Task: estimate the PBEsol on r2SCAN+rVV10 geometries result for bulk polar (Pca21) Hf0.5Zr0.5O2 (ordered alloy, at -2% biaxial strain in its (111) plane) (remark: not checked against measurements).
Answer: optical permittivity normal to (111) 5.3